First-principles data

YRh2Ge2 (P4/nmm, #129)
functional: DFT-r2SCAN
plasma frequency: 4.32 eV
rms Fermi velocity: 4.82 ×10⁵ m/s
resistivity times mean free path: 13.7 ×10⁻¹⁶ Ω m²
lowest plasma frequency: 3.22 eV
highest plasma frequency: 4.77 eV
resistivity times mean free path along best axis: 11.5 ×10⁻¹⁶ Ω m²

VMnGa5 (Cmmm, #65)
functional: DFT-r2SCAN
plasma frequency: 2.42 eV
rms Fermi velocity: 3.75 ×10⁵ m/s
resistivity times mean free path: 34.6 ×10⁻¹⁶ Ω m²
lowest plasma frequency: 2.22 eV
highest plasma frequency: 2.59 eV
resistivity times mean free path along best axis: 32.6 ×10⁻¹⁶ Ω m²

Sr2RhPd4Sb3 (P-4m2, #115)
functional: DFT-r2SCAN
plasma frequency: 3.71 eV
rms Fermi velocity: 4.13 ×10⁵ m/s
resistivity times mean free path: 15.3 ×10⁻¹⁶ Ω m²
lowest plasma frequency: 2.12 eV
highest plasma frequency: 4.29 eV
resistivity times mean free path along best axis: 11.8 ×10⁻¹⁶ Ω m²

Sc6Ni2Au (Immm, #71)
functional: DFT-r2SCAN
plasma frequency: 1.62 eV
rms Fermi velocity: 1.35 ×10⁵ m/s
resistivity times mean free path: 29.3 ×10⁻¹⁶ Ω m²
lowest plasma frequency: 1.46 eV
highest plasma frequency: 1.84 eV
resistivity times mean free path along best axis: 25.6 ×10⁻¹⁶ Ω m²

CsCuAm2S4 (Cmcm, #63)
functional: r2SCAN+rVV10
plasma frequency: 1.35 eV
rms Fermi velocity: 1.70 ×10⁵ m/s
resistivity times mean free path: 49.4 ×10⁻¹⁶ Ω m²
lowest plasma frequency: 0.88 eV
highest plasma frequency: 1.64 eV
resistivity times mean free path along best axis: 36.0 ×10⁻¹⁶ Ω m²

Ca2Au5Si2 (P4/mmm, #123)
functional: DFT-r2SCAN
plasma frequency: 5.42 eV
rms Fermi velocity: 8.70 ×10⁵ m/s
resistivity times mean free path: 15.1 ×10⁻¹⁶ Ω m²
lowest plasma frequency: 5.03 eV
highest plasma frequency: 5.60 eV
resistivity times mean free path along best axis: 14.2 ×10⁻¹⁶ Ω m²

Hf3CuZn12 (P4/mmm, #123)
functional: DFT-r2SCAN
plasma frequency: 4.69 eV
rms Fermi velocity: 6.29 ×10⁵ m/s
resistivity times mean free path: 15.1 ×10⁻¹⁶ Ω m²
lowest plasma frequency: 3.04 eV
highest plasma frequency: 5.33 eV
resistivity times mean free path along best axis: 12.0 ×10⁻¹⁶ Ω m²

LaV2Ir2 (I4/mmm, #139)
functional: DFT-r2SCAN
plasma frequency: 3.35 eV
rms Fermi velocity: 3.69 ×10⁵ m/s
resistivity times mean free path: 16.9 ×10⁻¹⁶ Ω m²
lowest plasma frequency: 2.00 eV
highest plasma frequency: 3.85 eV
resistivity times mean free path along best axis: 13.0 ×10⁻¹⁶ Ω m²

Sc4VRu5 (P4/mmm)
functional: DFT-r2SCAN
plasma frequency: 5.49 eV
rms Fermi velocity: 6.16 ×10⁵ m/s
resistivity times mean free path: 10.8 ×10⁻¹⁶ Ω m²
lowest plasma frequency: 3.69 eV
highest plasma frequency: 6.20 eV
resistivity times mean free path along best axis: 8.76 ×10⁻¹⁶ Ω m²

Sr2MnIr4Ge3 (P-4m2, #115)
functional: DFT-r2SCAN
plasma frequency: 2.70 eV
rms Fermi velocity: 3.93 ×10⁵ m/s
resistivity times mean free path: 27.9 ×10⁻¹⁶ Ω m²
lowest plasma frequency: 2.67 eV
highest plasma frequency: 2.75 eV
resistivity times mean free path along best axis: 26.4 ×10⁻¹⁶ Ω m²

Y2RuPt3Al4 (P-4m2)
functional: DFT-r2SCAN
plasma frequency: 4.16 eV
rms Fermi velocity: 4.99 ×10⁵ m/s
resistivity times mean free path: 15.3 ×10⁻¹⁶ Ω m²
lowest plasma frequency: 3.48 eV
highest plasma frequency: 4.46 eV
resistivity times mean free path along best axis: 12.9 ×10⁻¹⁶ Ω m²

antiperovskite Sc3InB (Pm-3m, #221)
functional: DFT-r2SCAN
plasma frequency: 2.81 eV
rms Fermi velocity: 2.70 ×10⁵ m/s
resistivity times mean free path: 18.7 ×10⁻¹⁶ Ω m²

Ti6Ni5Ru (C2/m, #12)
functional: DFT-r2SCAN
plasma frequency: 2.67 eV
rms Fermi velocity: 2.26 ×10⁵ m/s
resistivity times mean free path: 16.7 ×10⁻¹⁶ Ω m²
lowest plasma frequency: 1.98 eV
highest plasma frequency: 3.32 eV
resistivity times mean free path along best axis: 11.5 ×10⁻¹⁶ Ω m²

NbWMo2 (F-43m, #216)
functional: DFT-r2SCAN
plasma frequency: 7.20 eV
rms Fermi velocity: 7.81 ×10⁵ m/s
resistivity times mean free path: 8.28 ×10⁻¹⁶ Ω m²

Fr3Mn2O8 (R-3m, #166)
functional: r2SCAN+U
plasma frequency: 0.51 eV
rms Fermi velocity: 0.61 ×10⁵ m/s
resistivity times mean free path: 127 ×10⁻¹⁶ Ω m²
lowest plasma frequency: 0.49 eV
highest plasma frequency: 0.55 eV
resistivity times mean free path along best axis: 103 ×10⁻¹⁶ Ω m²

La6C3F2 (C2/m, #12)
functional: DFT-r2SCAN
plasma frequency: 3.35 eV
rms Fermi velocity: 4.63 ×10⁵ m/s
resistivity times mean free path: 21.0 ×10⁻¹⁶ Ω m²
lowest plasma frequency: 2.63 eV
highest plasma frequency: 3.68 eV
resistivity times mean free path along best axis: 17.6 ×10⁻¹⁶ Ω m²

Y6Au5Sn (Cmmm, #65)
functional: DFT-r2SCAN
plasma frequency: 3.52 eV
rms Fermi velocity: 4.69 ×10⁵ m/s
resistivity times mean free path: 20.1 ×10⁻¹⁶ Ω m²
lowest plasma frequency: 3.09 eV
highest plasma frequency: 3.89 eV
resistivity times mean free path along best axis: 16.5 ×10⁻¹⁶ Ω m²

ThCoGa (P-62m)
functional: DFT-r2SCAN
plasma frequency: 3.01 eV
rms Fermi velocity: 3.14 ×10⁵ m/s
resistivity times mean free path: 17.8 ×10⁻¹⁶ Ω m²
lowest plasma frequency: 2.63 eV
highest plasma frequency: 3.65 eV
resistivity times mean free path along best axis: 12.5 ×10⁻¹⁶ Ω m²

Na4P3 (Cmcm, #63)
functional: DFT-r2SCAN
plasma frequency: 1.99 eV
rms Fermi velocity: 4.93 ×10⁵ m/s
resistivity times mean free path: 62.0 ×10⁻¹⁶ Ω m²
lowest plasma frequency: 0.40 eV
highest plasma frequency: 3.18 eV
resistivity times mean free path along best axis: 24.0 ×10⁻¹⁶ Ω m²

Sc5Si2Se2 (Cmce)
functional: DFT-r2SCAN
plasma frequency: 2.01 eV
rms Fermi velocity: 2.27 ×10⁵ m/s
resistivity times mean free path: 30.1 ×10⁻¹⁶ Ω m²
lowest plasma frequency: 1.87 eV
highest plasma frequency: 2.14 eV
resistivity times mean free path along best axis: 27.1 ×10⁻¹⁶ Ω m²

La10Si8O3 (P6/mmm, #191)
functional: DFT-r2SCAN
plasma frequency: 1.93 eV
rms Fermi velocity: 2.61 ×10⁵ m/s
resistivity times mean free path: 37.8 ×10⁻¹⁶ Ω m²
lowest plasma frequency: 1.71 eV
highest plasma frequency: 2.31 eV
resistivity times mean free path along best axis: 32.3 ×10⁻¹⁶ Ω m²

Sc10C3Bi4 (I4/mmm, #139)
functional: DFT-r2SCAN
plasma frequency: 2.94 eV
rms Fermi velocity: 3.08 ×10⁵ m/s
resistivity times mean free path: 18.6 ×10⁻¹⁶ Ω m²
lowest plasma frequency: 1.74 eV
highest plasma frequency: 3.39 eV
resistivity times mean free path along best axis: 14.1 ×10⁻¹⁶ Ω m²

CuZn2 (Cmcm, #63)
functional: DFT-r2SCAN
plasma frequency: 8.98 eV
rms Fermi velocity: 13.1 ×10⁵ m/s
resistivity times mean free path: 8.12 ×10⁻¹⁶ Ω m²
lowest plasma frequency: 8.75 eV
highest plasma frequency: 9.14 eV
resistivity times mean free path along best axis: 7.79 ×10⁻¹⁶ Ω m²

Hf3FeCo8 (R3m, #160)
functional: DFT-r2SCAN
plasma frequency: 2.96 eV
rms Fermi velocity: 2.65 ×10⁵ m/s
resistivity times mean free path: 17.6 ×10⁻¹⁶ Ω m²
lowest plasma frequency: 2.83 eV
highest plasma frequency: 3.03 eV
resistivity times mean free path along best axis: 16.9 ×10⁻¹⁶ Ω m²

Ca3ZnSi2 (Pnma, #62)
functional: DFT-r2SCAN
plasma frequency: 1.61 eV
rms Fermi velocity: 2.87 ×10⁵ m/s
resistivity times mean free path: 63.1 ×10⁻¹⁶ Ω m²
lowest plasma frequency: 0.67 eV
highest plasma frequency: 2.61 eV
resistivity times mean free path along best axis: 27.2 ×10⁻¹⁶ Ω m²

Th6PdSb2 (P-62m, #189)
functional: r2SCAN+rVV10
plasma frequency: 3.21 eV
rms Fermi velocity: 3.46 ×10⁵ m/s
resistivity times mean free path: 18.3 ×10⁻¹⁶ Ω m²
lowest plasma frequency: 2.32 eV
highest plasma frequency: 4.48 eV
resistivity times mean free path along best axis: 10.3 ×10⁻¹⁶ Ω m²

Sc12RhIn3 (P4/mmm)
functional: DFT-r2SCAN
plasma frequency: 1.75 eV
rms Fermi velocity: 1.86 ×10⁵ m/s
resistivity times mean free path: 33.3 ×10⁻¹⁶ Ω m²
lowest plasma frequency: 1.64 eV
highest plasma frequency: 1.80 eV
resistivity times mean free path along best axis: 30.0 ×10⁻¹⁶ Ω m²

La2PdAl6Si4 (R-3m, #166)
functional: DFT-r2SCAN
plasma frequency: 3.57 eV
rms Fermi velocity: 6.40 ×10⁵ m/s
resistivity times mean free path: 25.7 ×10⁻¹⁶ Ω m²
lowest plasma frequency: 1.97 eV
highest plasma frequency: 4.15 eV
resistivity times mean free path along best axis: 19.4 ×10⁻¹⁶ Ω m²

Mg4Pt7Ge6 (Im-3m)
functional: DFT-r2SCAN
plasma frequency: 2.91 eV
rms Fermi velocity: 4.55 ×10⁵ m/s
resistivity times mean free path: 28.6 ×10⁻¹⁶ Ω m²

ψ-Au3In2
functional: DFT-r2SCAN
plasma frequency: 6.92 eV
rms Fermi velocity: 12.1 ×10⁵ m/s
resistivity times mean free path: 12.7 ×10⁻¹⁶ Ω m²
lowest plasma frequency: 6.31 eV
highest plasma frequency: 7.20 eV
resistivity times mean free path along best axis: 11.8 ×10⁻¹⁶ Ω m²

Zr2Mo3Co (P6_3/mmc, #194)
functional: DFT-r2SCAN
plasma frequency: 2.92 eV
rms Fermi velocity: 2.61 ×10⁵ m/s
resistivity times mean free path: 16.1 ×10⁻¹⁶ Ω m²
lowest plasma frequency: 2.37 eV
highest plasma frequency: 3.15 eV
resistivity times mean free path along best axis: 13.9 ×10⁻¹⁶ Ω m²

FeCo7 (Fmmm)
functional: DFT-r2SCAN
plasma frequency: 6.81 eV
rms Fermi velocity: 5.74 ×10⁵ m/s
resistivity times mean free path: 7.86 ×10⁻¹⁶ Ω m²
lowest plasma frequency: 6.64 eV
highest plasma frequency: 7.04 eV
resistivity times mean free path along best axis: 7.06 ×10⁻¹⁶ Ω m²